| crystal | case | method | remark | distance from Ru to its nearest atom [Å] |
|---|---|---|---|---|
| an extra Ru atom in amorphous In2O3 | charge -1, mean over cells' lowest sites | r2SCAN | this method missed its lab check; a learned potential made the glass; charge or spin leaves the guest in some cells | 2.05 |
| extra Ru atom in borophosphosilicate glass with 3 B and 2 P per 14 Si | q = +1, ensemble mean over amorphous models, lowest-energy site in each | r2SCAN | this method missed its lab check; the glass is a bond-switching model | 2.20 |
| an extra Ru atom in amorphous SiOₓ with x = 1.5 | charge +1, mean over cells' lowest sites | r2SCAN | this method missed its lab check; the glass is a bond-switching model | 2.17 |
| isolated Ru atom dissolved in a-SiO2 (OH:Si = 1:6) | q = +1, ensemble mean over amorphous models, lowest-energy site in each | r2SCAN | this method missed its lab check; the glass is a bond-switching model | 1.82 |
| interstitial Ru in amorphous Y2Si2O7 | q = -1, ensemble mean over amorphous models, lowest-energy site in each | r2SCAN | this method missed its lab check; a learned potential made the glass | 2.01 |
| an extra Ru atom in amorphous SiOCN with 11% H | charge -1, mean over cells' lowest sites | r2SCAN | this method missed its lab check; the glass is a bond-switching model | 1.88 |
| interstitial Ru in amorphous Ta3N5 | q = +3, ensemble mean over amorphous models, lowest-energy site in each | r2SCAN | this method missed its lab check; a learned potential made the glass | 1.96 |
| an extra Ru atom in hydrogenated amorphous silicon nitride (SiN:H) with 20% H | charge +2, mean over cells' lowest sites | r2SCAN | this method missed its lab check; the glass is a bond-switching model | 1.71 |